Computed values

ordered Ge$_{0.2}$Si$_{0.8}$C (R3m) by GFN1-xTB (tight binding) => bulk elastic modulus 197 GPa